Simulation summary

Crystal  Space group  Case  Method  Seebeck coefficient at 900 K (doping 1e+18 per cm³) [μV/K]  Seebeck coefficient at 900 K (doping 1e+19 per cm³) [μV/K]  Seebeck coefficient at 900 K (doping 1e+20 per cm³) [μV/K]  Seebeck coefficient at 900 K (doping 1e+21 per cm³) [μV/K]
La4Ti3O12  R-3  holes  r2SCAN with spin–orbit coupling  828  630  431  235